First-principles data

(111)-oriented silicon passivated with one hydrogen atom on each topmost atom, ordered monolayer of the alkene C12H7F17 (Si-H* + R-CH=CH2 → Si-CH2CH2R*, R = 1H,1H,2H,2H-perfluorodecyl), 2.61 molecules/nm², 1 per cell by rev-vdW-DF2 (remark: this kind of calculation missed its lab check; such tilts were far too large) → chain tilt θ_t away from the perpendicular to the surface 48 °
RuO(CH2CHCHCH2)* → Ru(CH2CHCHCH2)* + O* on Ru(0001) by rev-vdW-DF2 (remark: this method missed its lab check) → reaction barrier measured from the adsorbed reactant 0.28 eV
elementary step Ti(CH3)Cl3* → Ti(CH3)Cl2* + Cl* over the silicon-terminated (021) facet of C49-phase TiSi2 (axis convention a < c < b) by harmonic transition-state theory on r²SCAN+rVV10//rev-vdW-DF2 (remark: the same calculation in rev-vdW-DF2 missed its lab check on barriers; DFT didn't follow the whole path) → log10 of the rate constant of the forward reaction in s⁻¹ at 200 °C 10.8, log10 of the rate constant of the forward reaction in s⁻¹ at 300 °C 11.0, log10 of the rate constant of the forward reaction in s⁻¹ at 400 °C 11.2, log10 of the reactive uptake coefficient per gas-surface collision at T = 300 °C -1.5
bare TiN(100) slab, reaction MoO2Cl2 → MoO2Cl2* (between the inhibitors) at a full inhibitor layer of acetylacetone (enol) (bound by Hacac → C5H7O2* + ½ H2; 3.4 per nm²), less one molecule per cell,, supercell area of 1.78 nm² by optB88-vdW//r²SCAN+rVV10 (remark: not checked against measurements; the top may be a constrained point on the way into the layer) → energy of the transition state with respect to the separated reactants -0.91 eV
amorphous InGaZnO4, O atom (bonded to 2 In and 1 Ga at 1.91 to 2.07 Å), pristine, quenched model 7 by r²SCAN (remark: such values missed their lab check; a learned potential made the glass) → ¹⁷O NMR quadrupolar coupling parameter C_Q 3.98 MHz, EFG asymmetry parameter η 0.04
orthorhombic copper germanide, cell chosen so that a < b by LAK (remark: not checked against measurements) → specific Sharvin conductance, (001) plane 0.718 ×10¹⁵ S/m², specific Sharvin conductance, (100) plane 0.804 ×10¹⁵ S/m², specific Sharvin conductance, (010) plane 0.805 ×10¹⁵ S/m², specific Sharvin conductance, (110) plane 0.835 ×10¹⁵ S/m², specific Sharvin conductance, (101) plane 0.804 ×10¹⁵ S/m², specific Sharvin conductance, (011) plane 0.753 ×10¹⁵ S/m²
H atom transfer from adsorbed CH3CH2CH2CH3 to the Si-terminated Mo3Si(110) surface, leaving CH3CH2CH2CH2* by r²SCAN+rVV10//rev-vdW-DF2 (remark: not checked against measurements) → ΔE_rxn (species adsorbed separately) 0.09 eV
bare GaN(10-10), O atom (in C5H7O2; bonded to C, and to Ga of the surface; one of 2 alike) of reacted acetylacetone (enol) (split into C5H7O2 (on Ga) and H (on N)), coverage 1.01 per nm² by PBEsol ΔSCF on r²SCAN+rVV10 geometries (remark: not checked against measurements; other products may be lower) → O 1s binding energy shift relative to O bonded to C in gas-phase acetylacetone -0.59 eV